Calculated properties

HSE06 run on diamond cubic silicon in No. 227, arsenic–carbon defect pair (As_{Si}–C_{i}), most stable geometry for each charge state finished: lowest of the three principal elastic dipole components, charge -1, Fermi level pinned to the VBM (positive = lattice dilation) = -5.6 eV, median eigenvalue of P_ij for q = -1 and E_F = E_v (positive = lattice expansion) = 1.7 eV, largest principal value of the elastic dipole tensor in charge state -1 with the Fermi level at the VBM (positive for lattice expansion) = 16.0 eV
HSE06 run on beta-silicon nitride in No. 176, interstitial oxygen atom (O_{i}), most stable geometry for each charge state (remark: not checked against measurements) finished: lowest principal elastic dipole moment at charge 0 (positive sign: defect expands the lattice) = -1.3 eV, P_2 (q = 0), elastic dipole tensor eigenvalue with P_1 ≤ P_2 ≤ P_3 (positive for expansion) = 5.9 eV, largest eigenvalue of the defect force-dipole tensor at charge 0 (positive when the defect expands the lattice) = 8.0 eV
r2SCAN run on hexagonal gallium nitride, phosphorus–vacancy defect pair (P_{N}–V_{N}), most stable geometry for each charge state (remark: not checked against measurements) finished: lowest principal elastic dipole moment at charge 0 (positive sign: defect expands the lattice) = 9.7 eV, P_2 (q = 0), elastic dipole tensor eigenvalue with P_1 ≤ P_2 ≤ P_3 (positive for expansion) = 11.0 eV, largest eigenvalue of the defect force-dipole tensor at charge 0 (positive when the defect expands the lattice) = 22.8 eV
HSE06 run on cubic diamond (carbon), interstitial chromium atom (Cr_{i}), in the lowest-energy configuration along its migration path (remark: a rival form or path lies close; the same calculation in r2SCAN missed its lab check) finished: lowest principal elastic dipole moment at charge 0 (positive sign: defect expands the lattice) = 22.1 eV, P_2 (q = 0), elastic dipole tensor eigenvalue with P_1 ≤ P_2 ≤ P_3 (positive for expansion) = 43.1 eV, largest eigenvalue of the defect force-dipole tensor at charge 0 (positive when the defect expands the lattice) = 81.3 eV
DD-r2SCAN run on monoclinic zirconia, zirconium-site niobium (Nb_{Zr}), most stable geometry for each charge state (remark: not checked against measurements) finished: lowest of the three principal elastic dipole components, charge +1, Fermi level pinned to the VBM (positive = lattice dilation) = -9.3 eV, median eigenvalue of P_ij for q = +1 and E_F = E_v (positive = lattice expansion) = -5.4 eV, largest principal value of the elastic dipole tensor in charge state +1 with the Fermi level at the VBM (positive for lattice expansion) = -3.2 eV
PBEsol run on β-silicon carbide, interstitial lanthanum atom (La_{i}), in the lowest-energy configuration along its migration path (remark: not checked against measurements) finished: lowest of the three principal elastic dipole components, charge +3, Fermi level pinned to the VBM (positive = lattice dilation) = 21.8 eV, median eigenvalue of P_ij for q = +3 and E_F = E_v (positive = lattice expansion) = 38.3 eV, largest principal value of the elastic dipole tensor in charge state +3 with the Fermi level at the VBM (positive for lattice expansion) = 41.8 eV
r2SCAN run on wurtzite aluminum nitride, magnesium–hydrogen defect pair (Mg_{Al}–H_{i}), most stable geometry for each charge state (remark: not checked against measurements) finished: lowest principal elastic dipole moment at charge 0 (positive sign: defect expands the lattice) = 6.6 eV, P_2 (q = 0), elastic dipole tensor eigenvalue with P_1 ≤ P_2 ≤ P_3 (positive for expansion) = 9.1 eV, largest eigenvalue of the defect force-dipole tensor at charge 0 (positive when the defect expands the lattice) = 10.8 eV
r2SCAN run on wurtzite zinc oxide in No. 186, gallium–vacancy defect pair (Ga_{Zn}–V_{Zn}), in the lowest-energy configuration along its migration path (remark: a rival form or path lies close; not checked against measurements) finished: lowest of the three principal elastic dipole components, charge -1, Fermi level pinned to the VBM (positive = lattice dilation) = -1.6 eV, median eigenvalue of P_ij for q = -1 and E_F = E_v (positive = lattice expansion) = -0.9 eV, largest principal value of the elastic dipole tensor in charge state -1 with the Fermi level at the VBM (positive for lattice expansion) = -0.1 eV
DD-r2SCAN run on monoclinic hafnium oxide in No. 14, oxygen-site carbon (C_{O}), most stable geometry for each charge state (remark: the supercell may bias an open shell's anisotropy; not checked against measurements) finished: lowest of the three principal elastic dipole components, charge +1, Fermi level pinned to the VBM (positive = lattice dilation) = -0.4 eV, median eigenvalue of P_ij for q = +1 and E_F = E_v (positive = lattice expansion) = 2.8 eV, largest principal value of the elastic dipole tensor in charge state +1 with the Fermi level at the VBM (positive for lattice expansion) = 10.3 eV
r2SCAN run on rhombohedral lanthanum aluminate in No. 167, vacancy–vacancy defect pair (V_{Al}–V_{O}), most stable geometry for each charge state (remark: rough, as the host's stress is far from linear; the supercell may bias an open shell's anisotropy; not checked against measurements) finished: lowest of the three principal elastic dipole components, charge -2, Fermi level pinned to the VBM (positive = lattice dilation) = 1.1 eV, median eigenvalue of P_ij for q = -2 and E_F = E_v (positive = lattice expansion) = 7.9 eV, largest principal value of the elastic dipole tensor in charge state -2 with the Fermi level at the VBM (positive for lattice expansion) = 8.2 eV
DD-r2SCAN run on α-alumina in No. 167, oxygen-site nitrogen (N_{O}), most stable geometry for each charge state (remark: the supercell may bias an open shell's anisotropy; not checked against measurements) finished: lowest principal elastic dipole moment at charge 0 (positive sign: defect expands the lattice) = -0.1 eV, P_2 (q = 0), elastic dipole tensor eigenvalue with P_1 ≤ P_2 ≤ P_3 (positive for expansion) = 5.5 eV, largest eigenvalue of the defect force-dipole tensor at charge 0 (positive when the defect expands the lattice) = 7.0 eV
r2SCAN run on θ-copper dialuminide in No. 140, aluminum-site rhenium (Re_{Al}) (remark: not checked against measurements) finished: minimum principal component of the elastic dipole tensor (positive = expansive) = -7.0 eV, intermediate eigenvalue of the elastic dipole tensor (positive for lattice expansion) = -2.9 eV, largest principal value of the elastic dipole tensor (positive for lattice expansion) = -0.1 eV
r2SCAN run on monoclinic InGaZnO4 (IGZO) in No. 10, silicon–vacancy defect pair (Si_{Ga}–V_{O}), cation-ordered supercell, global-minimum configuration found per charge state (remark: the pair may not be bound; not checked against measurements) finished: lowest of the three principal elastic dipole components, charge +3, Fermi level pinned to the VBM (positive = lattice dilation) = -3.2 eV, median eigenvalue of P_ij for q = +3 and E_F = E_v (positive = lattice expansion) = 5.6 eV, largest principal value of the elastic dipole tensor in charge state +3 with the Fermi level at the VBM (positive for lattice expansion) = 18.9 eV
DD-r2SCAN run on A-lanthanum oxide, nitrogen–nitrogen defect pair (N_{O}–N_{O}), most stable geometry for each charge state (remark: the supercell may bias an open shell's anisotropy; not checked against measurements) finished: lowest of the three principal elastic dipole components, charge +3, Fermi level pinned to the VBM (positive = lattice dilation) = 5.1 eV, median eigenvalue of P_ij for q = +3 and E_F = E_v (positive = lattice expansion) = 5.8 eV, largest principal value of the elastic dipole tensor in charge state +3 with the Fermi level at the VBM (positive for lattice expansion) = 16.8 eV
r2SCAN run on MgO in Fm-3m, interstitial H, in the lowest form on its migration path (remark: a rival form or path lies close; not checked against measurements) finished: lowest of the three principal elastic dipole components, charge +1, Fermi level pinned to the VBM (positive = lattice dilation) = 1.5 eV, median eigenvalue of P_ij for q = +1 and E_F = E_v (positive = lattice expansion) = 6.9 eV, largest principal value of the elastic dipole tensor in charge state +1 with the Fermi level at the VBM (positive for lattice expansion) = 6.9 eV
DD-r2SCAN run on beta-gallium oxide in No. 12, gallium-site chromium (Cr_{Ga}), most stable geometry for each charge state (remark: the supercell may bias an open shell's anisotropy; not checked against measurements) finished: lowest principal elastic dipole moment at charge 0 (positive sign: defect expands the lattice) = 0.3 eV, P_2 (q = 0), elastic dipole tensor eigenvalue with P_1 ≤ P_2 ≤ P_3 (positive for expansion) = 0.6 eV, largest eigenvalue of the defect force-dipole tensor at charge 0 (positive when the defect expands the lattice) = 0.9 eV
DD-r2SCAN run on bixbyite indium oxide, oxygen-site selenium (Se_{O}), most stable geometry for each charge state (remark: not checked against measurements) finished: lowest of the three principal elastic dipole components, charge +2, Fermi level pinned to the VBM (positive = lattice dilation) = 14.1 eV, median eigenvalue of P_ij for q = +2 and E_F = E_v (positive = lattice expansion) = 19.0 eV, largest principal value of the elastic dipole tensor in charge state +2 with the Fermi level at the VBM (positive for lattice expansion) = 28.6 eV
r2SCAN run on monoclinic HfZrO4 (HZO) in No. 7, tungsten–hydrogen defect pair (W_{Hf}–H_{i}), ordered phase of the alloy, minimum-energy defect configuration at each q (remark: the supercell may bias an open shell's anisotropy; not checked against measurements) finished: lowest principal elastic dipole moment at charge 0 (positive sign: defect expands the lattice) = -4.0 eV, P_2 (q = 0), elastic dipole tensor eigenvalue with P_1 ≤ P_2 ≤ P_3 (positive for expansion) = -2.0 eV, largest eigenvalue of the defect force-dipole tensor at charge 0 (positive when the defect expands the lattice) = 0.0 eV
HSE06 run on α-quartz silica in No. 154, interstitial copper atom (Cu_{i}), most stable geometry for each charge state (remark: a doubtful state; not checked against measurements) finished: lowest of the three principal elastic dipole components, charge -1, Fermi level pinned to the VBM (positive = lattice dilation) = -1.0 eV, median eigenvalue of P_ij for q = -1 and E_F = E_v (positive = lattice expansion) = 9.7 eV, largest principal value of the elastic dipole tensor in charge state -1 with the Fermi level at the VBM (positive for lattice expansion) = 14.3 eV
HSE06 run on c-boron arsenide, carbon–hydrogen defect pair (C_{As}–H_{i}), most stable geometry for each charge state (remark: not checked against measurements) finished: lowest principal elastic dipole moment at charge 0 (positive sign: defect expands the lattice) = -12.1 eV, P_2 (q = 0), elastic dipole tensor eigenvalue with P_1 ≤ P_2 ≤ P_3 (positive for expansion) = -12.1 eV, largest eigenvalue of the defect force-dipole tensor at charge 0 (positive when the defect expands the lattice) = 1.1 eV
PBEsol run on anatase titanium dioxide in No. 141, interstitial fluorine atom (F_{i}), in the lowest-energy configuration along its migration path (remark: a rival form or path lies close; not checked against measurements) finished: lowest of the three principal elastic dipole components, charge +1, Fermi level pinned to the VBM (positive = lattice dilation) = 4.8 eV, median eigenvalue of P_ij for q = +1 and E_F = E_v (positive = lattice expansion) = 6.0 eV, largest principal value of the elastic dipole tensor in charge state +1 with the Fermi level at the VBM (positive for lattice expansion) = 6.4 eV
RPBE run on hcp ruthenium in No. 194, zirconium on a lattice site (Zr_{Ru}) (remark: the same calculation in PBEsol missed its lab check) finished: minimum principal component of the elastic dipole tensor (positive = expansive) = 11.9 eV, intermediate eigenvalue of the elastic dipole tensor (positive for lattice expansion) = 11.9 eV, largest principal value of the elastic dipole tensor (positive for lattice expansion) = 15.7 eV
HSE06 run on zinc-blende ZnS, interstitial hydrogen atom (H_{i}), most stable geometry for each charge state (remark: not checked against measurements) finished: lowest of the three principal elastic dipole components, charge -1, Fermi level pinned to the VBM (positive = lattice dilation) = 0.5 eV, median eigenvalue of P_ij for q = -1 and E_F = E_v (positive = lattice expansion) = 2.0 eV, largest principal value of the elastic dipole tensor in charge state -1 with the Fermi level at the VBM (positive for lattice expansion) = 2.9 eV
PBEsol run on C54-titanium disilicide, interstitial hydrogen atom (H_{i}), in the lowest-energy configuration along its migration path (remark: a rival form or path lies close; not checked against measurements) finished: minimum principal component of the elastic dipole tensor (positive = expansive) = 1.0 eV, intermediate eigenvalue of the elastic dipole tensor (positive for lattice expansion) = 2.0 eV, largest principal value of the elastic dipole tensor (positive for lattice expansion) = 3.2 eV